| crystal | space group | functional | computed band gap E_g [eV] |
|---|---|---|---|
| C2H6Hg | P21/c | r²SCAN+rVV10 | 4.53 |